Calculated properties

| compound | space group | system | method | remark | calculated occupied-unoccupied gap [eV] |
|---|---|---|---|---|---|
| Sb2SeTe2 | Cm, #8 | substitutional iodine impurity at the tellurium site (ITe) (site 4 of 4), x_I = 25% | r2SCAN+rVV10 | - | 0.000 |
| SnBi2Sb2Te7 | P-3m1, #164 | substitutional silicon impurity at the antimony site (SiSb), x_Si = 16.7% | r2SCANh | doubtful: the step to a band edge, which was taken from another method's bands, may not hold here | 0.000 |